Within r2SCAN+U, the titanium vanadium fluoride TiVF8 (P4/mmm) is found to have a calculated E_g^dir of 1.98 eV.
Within r2SCAN+rVV10, TcRuI4Cl2 (C2/m) is found to have a cell volume per atom of 31.2 Å3/atom.